| formula | symmetry | system | functional | remark | result |
|---|---|---|---|---|---|
| polar o-ZrO2 co-doped with cation-site V (3.12%) and anion-site N (1.56%) | - | cell and ions relaxed to zero stress, single Zr31VO63N SQS cell, single-domain state, 1 along the long axis, 3 along P measured from the fluorite phase | r²SCAN | not checked against measurements | e31 -2.31 C m⁻²; e32 -2.06 C m⁻²; e15 -0.40 C m⁻²; e24 0.73 C m⁻² |
| (2×1)-O on Mo(110), 0.5 ML, threefold hollow adsorption | - | band of the Mo-O stretch of OH bonded to three Mo (one mode per cell) at the reacting site after the step H2O → OH* + H* (H2O dissociates at a bond to H), cell area 1.1 nm² | rev-vdW-DF2 | not checked against measurements; the product may have lower forms | IR intensity per cell with the field normal to the surface 1.2 km/mol |
| HfZrO4 (hafnium zirconate) | Pc, no. 7 | silicon incorporated on the hafnium sublattice adjacent to a vacancy on the oxygen sublattice (Si_Hf–V_O), polar orthorhombic phase, Hf and Zr in alternate (001) planes, charge -1, spin 1/2, on the O site with 2 Hf and 1 Zr at a mean 2.11 Å, about C1 symmetry, nucleus: O with 1 Hf at 2.02 Å and 2 Zr at 2.03 to 2.10 Å, 3.1 Å from the atom with the most spin | DD-PBE0 on HSE06 geometries | - | ¹⁷O isotropic hyperfine coupling constant -11.5 MHz; anisotropic ¹⁷O hyperfine coupling constant b (A∥ = a + 2b) -1.25 MHz; nuclear quadrupole coupling constant of ¹⁷O -0.93 MHz; Voronoi spin population of the atom 0.022 electrons |
| InGaZnO4 (amorphous, surface OH: 6.9 nm⁻²) | - | band of the Ti-Cl stretch of Cl bonded to Ti (mixed with the Ti-Cl stretch of Cl bonded to Ga and Ti; Zn-O stretch of OH bonded to two Zn; the lower in wavenumber of 2 such; one mode per cell) at the reacting site after the step O-H* + TiCl4 → O-TiCl3* + HCl, cell area 1.2 nm² | GGA-PBEsol | one small patch, and a learned potential made the glass; the product may have lower forms | avg. bond length (stretching bonds) 2.298 angstrom |
| Co(CO)3 on the Si-terminated (111) surface of CoSi2 precovered with 5.4 N/nm² | - | surface cell area 1.12 nm² | rev-vdW-DF2 | this method missed its lab check on clean surfaces; the surface itself rearranges; the layer has a lower arrangement that the search missed; may include a further rebuilding of the surface; the layer is metastable | energy of formation from Co(s), CH4(g), H2O(g) and H2(g) 3.81 eV |
| one Ca atom on free-standing monolayer 1H-MoS2 with Nb in place of one Mo | - | - | rev-vdW-DF2 on r2SCAN+rVV10 geometries | the same calculation in r2SCAN+rVV10 missed its lab check | E_ads at the most favorable site, referenced to the isolated atom, positive for binding 3.10 eV; ΔETS for atom permeation, referenced to the gas-phase atom 4.53 eV; ΔE_min (ref. adatom on pristine sheet) -1.75 eV; energy of the penetration transition state referenced to the adatom on the pristine sheet 5.89 eV |
| c-boron nitride | - | chromium incorporated on the boron sublattice (Cr_B), charge -1, spin 2, about Cs symmetry, nucleus: B with 4 N at 1.50 to 1.59 Å, 2.59 Å from the atom with the most spin | PBEsol on HSE06 geometries | the sign means little, as η is near 1 | CQ(¹¹B) -0.47 MHz |
| Sc in place of one Ti atom 1.3 Å below the Al-terminated Al3Ti(110) surface | - | - | r2SCAN+rVV10 on rescaled rev-vdW-DF2 geometries | the same calculation in rev-vdW-DF2 missed its lab check on pure metals | formation energy of substitutional Sc on the Ti site (referenced to the elemental solids) 0.26 eV; energy of segregation from the corresponding site 4.0 Å deep to this site (negative if favorable) -0.01 eV |